Simulation summary

| Formula | Space group | System | Method | Remark | Result |
|---|---|---|---|---|---|
| monoclinic HfO2 | P21/c | S on O's site next to Y on Hf's site, in its lowest form at each charge | DD-r²SCAN | not checked against measurements | minimum principal component of the elastic dipole tensor, charge state -1, Fermi level at the valence band maximum (positive for expansion) 3.1 eV; middle principal elastic dipole moment at charge -1, Fermi level at VBM (sign convention: positive expands the crystal) 18.8 eV; highest principal component of the elastic dipole tensor, P_max (charge state -1, Fermi level at the valence band maximum, positive for expansion of the host) 32.2 eV |
| cubic BAs | F-43m | interstitial S, in the lowest form on its migration path | HSE06 | not checked against measurements | algebraically smallest eigenvalue of P_ij, the elastic dipole tensor, in the 0 charge state (positive if the crystal expands) 7.1 eV; intermediate eigenvalue of the elastic dipole tensor in charge state 0 (positive for lattice expansion) 11.0 eV; elastic dipole tensor, max. principal value (q = 0, > 0 for expansion) 42.2 eV |
| alpha-GaN | - | Fe_Ga–Si_Ga complex, in its lowest form at each charge | r2SCAN | not checked against measurements | minimum principal component of the elastic dipole tensor, charge state +1, Fermi level at the valence band maximum (positive for expansion) -7.4 eV; middle principal elastic dipole moment at charge +1, Fermi level at VBM (sign convention: positive expands the crystal) -4.0 eV; highest principal component of the elastic dipole tensor, P_max (charge state +1, Fermi level at the valence band maximum, positive for expansion of the host) -3.0 eV |
| monoclinic ZrO₂ | - | Mg_Zr–Y_Zr complex, in its lowest form at each charge | r2SCAN | the pair may not be bound; not checked against measurements | minimum principal component of the elastic dipole tensor, charge state -3, Fermi level at the valence band maximum (positive for expansion) 5.4 eV; middle principal elastic dipole moment at charge -3, Fermi level at VBM (sign convention: positive expands the crystal) 5.9 eV; highest principal component of the elastic dipole tensor, P_max (charge state -3, Fermi level at the valence band maximum, positive for expansion of the host) 19.9 eV |
| beta-Ga₂O₃ | C2/m | Sn_Ga–Zn_Ga complex, in its lowest form at each charge | HSEsol | not checked against measurements | algebraically smallest eigenvalue of P_ij, the elastic dipole tensor, in the 0 charge state (positive if the crystal expands) 9.8 eV; intermediate eigenvalue of the elastic dipole tensor in charge state 0 (positive for lattice expansion) 11.5 eV; elastic dipole tensor, max. principal value (q = 0, > 0 for expansion) 12.5 eV |
| rutile SnO2 | P42/mnm | Zn on Sn's site next to interstitial H, in its lowest form at each charge | HSE06 | not checked against measurements | minimum principal component of the elastic dipole tensor, charge state -1, Fermi level at the valence band maximum (positive for expansion) 1.1 eV; middle principal elastic dipole moment at charge -1, Fermi level at VBM (sign convention: positive expands the crystal) 4.3 eV; highest principal component of the elastic dipole tensor, P_max (charge state -1, Fermi level at the valence band maximum, positive for expansion of the host) 6.5 eV |
| low quartz (SiO₂) | - | Ga_Si–Cuᵢ complex, in its lowest form at each charge | DD-r²SCAN | not checked against measurements | algebraically smallest eigenvalue of P_ij, the elastic dipole tensor, in the 0 charge state (positive if the crystal expands) 2.7 eV; intermediate eigenvalue of the elastic dipole tensor in charge state 0 (positive for lattice expansion) 4.0 eV; elastic dipole tensor, max. principal value (q = 0, > 0 for expansion) 7.6 eV |
| α-Al₂O₃ | R-3c | Si_Al–Zr_Al complex, in its lowest form at each charge | r2SCAN | the pair may not be bound; not checked against measurements | minimum principal component of the elastic dipole tensor, charge state +2, Fermi level at the valence band maximum (positive for expansion) 9.7 eV; middle principal elastic dipole moment at charge +2, Fermi level at VBM (sign convention: positive expands the crystal) 9.8 eV; highest principal component of the elastic dipole tensor, P_max (charge state +2, Fermi level at the valence band maximum, positive for expansion of the host) 21.2 eV |
| 4H-SiC | P6₃mc | B_Si–Mg_Si complex, in its lowest form at each charge | HSE06 | not checked against measurements | minimum principal component of the elastic dipole tensor, charge state -2, Fermi level at the valence band maximum (positive for expansion) -2.2 eV; middle principal elastic dipole moment at charge -2, Fermi level at VBM (sign convention: positive expands the crystal) 0.2 eV; highest principal component of the elastic dipole tensor, P_max (charge state -2, Fermi level at the valence band maximum, positive for expansion of the host) 8.1 eV |
| wurtzite ZnO | - | Al_Zn–N_O complex, in its lowest form at each charge | DD-r²SCAN | the pair may not be bound; not checked against measurements | minimum principal component of the elastic dipole tensor, charge state +1, Fermi level at the valence band maximum (positive for expansion) -3.2 eV; middle principal elastic dipole moment at charge +1, Fermi level at VBM (sign convention: positive expands the crystal) 1.1 eV; highest principal component of the elastic dipole tensor, P_max (charge state +1, Fermi level at the valence band maximum, positive for expansion of the host) 1.5 eV |
| rhombohedral AlLaO₃ | - | Sr_La–Hᵢ complex, in its lowest form at each charge | r2SCAN | rough, as the host's stress is far from linear; depends on the cell's size; not checked against measurements | algebraically smallest eigenvalue of P_ij, the elastic dipole tensor, in the 0 charge state (positive if the crystal expands) -6.3 eV; intermediate eigenvalue of the elastic dipole tensor in charge state 0 (positive for lattice expansion) 3.4 eV; elastic dipole tensor, max. principal value (q = 0, > 0 for expansion) 14.8 eV |
| bcc Ta | - | Ti_Ta–V_Ta complex, in the lowest form on its migration path | PBEsol | a rival form or path lies close; this method missed its lab check | lowest principal value of the force dipole tensor (positive when it dilates the crystal) -12.1 eV; intermediate eigenvalue of the elastic dipole tensor (positive for lattice expansion) -10.9 eV; P_1 (elastic dipole principal values ordered P_1 ≥ P_2 ≥ P_3, positive for dilatation of the crystal) -10.9 eV |
| zinc-blende GaAs | F-43m | Te on As's site next to a vacancy of As, in the lowest form on its migration path | HSE06 | a rival form or path lies close; the same calculation in r2SCAN missed its lab check | minimum principal component of the elastic dipole tensor, charge state -2, Fermi level at the valence band maximum (positive for expansion) -7.1 eV; middle principal elastic dipole moment at charge -2, Fermi level at VBM (sign convention: positive expands the crystal) 3.6 eV; highest principal component of the elastic dipole tensor, P_max (charge state -2, Fermi level at the valence band maximum, positive for expansion of the host) 4.9 eV |
| W | Im-3m | Mn on W's site next to a vacancy of W, in the lowest form on its migration path | PBEsol | this method missed its lab check | lowest principal value of the force dipole tensor (positive when it dilates the crystal) -19.2 eV; intermediate eigenvalue of the elastic dipole tensor (positive for lattice expansion) -19.2 eV; P_1 (elastic dipole principal values ordered P_1 ≥ P_2 ≥ P_3, positive for dilatation of the crystal) -18.0 eV |
| C | Fd-3m | Mo on C's site, in its lowest form at each charge | r2SCAN | - | minimum principal component of the elastic dipole tensor, charge state -1, Fermi level at the valence band maximum (positive for expansion) 38.9 eV; middle principal elastic dipole moment at charge -1, Fermi level at VBM (sign convention: positive expands the crystal) 38.9 eV; highest principal component of the elastic dipole tensor, P_max (charge state -1, Fermi level at the valence band maximum, positive for expansion of the host) 46.3 eV |
| HfZrO4 | Pc | Ta on Hf's site next to Y on Zr's site, an ordered alloy, in its lowest form at each charge | r2SCAN | the supercell may bias an open shell's anisotropy; not checked against measurements | minimum principal component of the elastic dipole tensor, charge state -1, Fermi level at the valence band maximum (positive for expansion) 2.6 eV; middle principal elastic dipole moment at charge -1, Fermi level at VBM (sign convention: positive expands the crystal) 8.6 eV; highest principal component of the elastic dipole tensor, P_max (charge state -1, Fermi level at the valence band maximum, positive for expansion of the host) 10.4 eV |
| rock-salt ZrN | - | F_N–V_N complex, in the lowest form on its migration path | RPBE | not checked against measurements | lowest principal value of the force dipole tensor (positive when it dilates the crystal) 6.4 eV; intermediate eigenvalue of the elastic dipole tensor (positive for lattice expansion) 8.2 eV; P_1 (elastic dipole principal values ordered P_1 ≥ P_2 ≥ P_3, positive for dilatation of the crystal) 8.6 eV |
| α-quartz GeO2 | P3121 | Hf on Ge's site next to P on Ge's site, in its lowest form at each charge | HSE06 | not checked against measurements | minimum principal component of the elastic dipole tensor, charge state +1, Fermi level at the valence band maximum (positive for expansion) -2.1 eV; middle principal elastic dipole moment at charge +1, Fermi level at VBM (sign convention: positive expands the crystal) 2.6 eV; highest principal component of the elastic dipole tensor, P_max (charge state +1, Fermi level at the valence band maximum, positive for expansion of the host) 5.7 eV |
| cubic Y₂O₃ | Ia-3 | Zr_Y–Zr_Y complex, in its lowest form at each charge | DD-r²SCAN | the supercell may bias an open shell's anisotropy; not checked against measurements | minimum principal component of the elastic dipole tensor, charge state -1, Fermi level at the valence band maximum (positive for expansion) -8.4 eV; middle principal elastic dipole moment at charge -1, Fermi level at VBM (sign convention: positive expands the crystal) -5.5 eV; highest principal component of the elastic dipole tensor, P_max (charge state -1, Fermi level at the valence band maximum, positive for expansion of the host) -2.0 eV |
| HfSiO4 | I41/amd | N on O's site next to P on Si's site, in its lowest form at each charge | DD-r²SCAN | the supercell may bias an open shell's anisotropy; not checked against measurements | minimum principal component of the elastic dipole tensor, charge state +1, Fermi level at the valence band maximum (positive for expansion) -2.4 eV; middle principal elastic dipole moment at charge +1, Fermi level at VBM (sign convention: positive expands the crystal) -0.2 eV; highest principal component of the elastic dipole tensor, P_max (charge state +1, Fermi level at the valence band maximum, positive for expansion of the host) 3.6 eV |
| wurtzite BeO | P6₃mc | Ca_Be–V_Be complex, in the lowest form on its migration path | HSE06 | a rival form or path lies close; not checked against measurements | minimum principal component of the elastic dipole tensor, charge state -2, Fermi level at the valence band maximum (positive for expansion) 16.6 eV; middle principal elastic dipole moment at charge -2, Fermi level at VBM (sign convention: positive expands the crystal) 31.2 eV; highest principal component of the elastic dipole tensor, P_max (charge state -2, Fermi level at the valence band maximum, positive for expansion of the host) 37.7 eV |
| zircon-type ZrSiO₄ | - | F_O–N_O complex, in its lowest form at each charge | HSE06 | the supercell may bias an open shell's anisotropy; not checked against measurements | minimum principal component of the elastic dipole tensor, charge state +1, Fermi level at the valence band maximum (positive for expansion) -0.4 eV; middle principal elastic dipole moment at charge +1, Fermi level at VBM (sign convention: positive expands the crystal) 6.3 eV; highest principal component of the elastic dipole tensor, P_max (charge state +1, Fermi level at the valence band maximum, positive for expansion of the host) 10.9 eV |
| ZnTe | F-43m | vacancy of Te next to a vacancy of Zn, in its lowest form at each charge | DD-r²SCAN | not checked against measurements | minimum principal component of the elastic dipole tensor, charge state -2, Fermi level at the valence band maximum (positive for expansion) -14.6 eV; middle principal elastic dipole moment at charge -2, Fermi level at VBM (sign convention: positive expands the crystal) -8.6 eV; highest principal component of the elastic dipole tensor, P_max (charge state -2, Fermi level at the valence band maximum, positive for expansion of the host) -7.2 eV |
| zinc-blende ZnS | F-43m | Ti on Zn's site next to a vacancy of Zn, in the lowest form on its migration path | HSE06 | a rival form or path lies close; not checked against measurements | algebraically smallest eigenvalue of P_ij, the elastic dipole tensor, in the 0 charge state (positive if the crystal expands) -0.4 eV; intermediate eigenvalue of the elastic dipole tensor in charge state 0 (positive for lattice expansion) -0.2 eV; elastic dipole tensor, max. principal value (q = 0, > 0 for expansion) 0.0 eV |
| zinc-blende GaP | - | N_P–Si_Ga complex, in its lowest form at each charge | HSE06 | the pair may not be bound; not checked against measurements | minimum principal component of the elastic dipole tensor, charge state +1, Fermi level at the valence band maximum (positive for expansion) -15.5 eV; middle principal elastic dipole moment at charge +1, Fermi level at VBM (sign convention: positive expands the crystal) -13.7 eV; highest principal component of the elastic dipole tensor, P_max (charge state +1, Fermi level at the valence band maximum, positive for expansion of the host) -13.7 eV |
| w-AlN | - | Hf_Al–Y_Al complex, in its lowest form at each charge | DD-r²SCAN | not checked against measurements | minimum principal component of the elastic dipole tensor, charge state -1, Fermi level at the valence band maximum (positive for expansion) 16.6 eV; middle principal elastic dipole moment at charge -1, Fermi level at VBM (sign convention: positive expands the crystal) 40.5 eV; highest principal component of the elastic dipole tensor, P_max (charge state -1, Fermi level at the valence band maximum, positive for expansion of the host) 40.7 eV |
| zinc-blende ZnSe | F-43m | vacancy of Zn, in its lowest form at each charge | HSE06 | not checked against measurements | minimum principal component of the elastic dipole tensor, charge state -1, Fermi level at the valence band maximum (positive for expansion) -6.3 eV; middle principal elastic dipole moment at charge -1, Fermi level at VBM (sign convention: positive expands the crystal) -2.4 eV; highest principal component of the elastic dipole tensor, P_max (charge state -1, Fermi level at the valence band maximum, positive for expansion of the host) -2.4 eV |